Simulation summary

- Mo (Im-3m, no. 229), freestanding NW (wire axis ∥ [111], D = 0.94 nm), longitudinal transport at 300 K, 12 atoms per period: RPBE on rescaled r²SCAN geometries (remark: not checked against measurements; functionals differ widely on its moments; the k-mesh may miscount a channel) ballistic Landauer conductance 10.2 G₀, G_ballistic/A 1.13 ×10¹⁵ S/m², ballistic conductance per unit area relative to bulk 0.923, electrical conductivity normalized to the bulk value for the same constant relaxation time 0.546
- the reaction CH3C(CH2)(CH3)N* → CH3C(CH2)CH3* + N* on Si-terminated Mo3Si(110): rev-vdW-DF2 (remark: this method missed its lab check) activation barrier relative to the adsorbed reactant 1.09 eV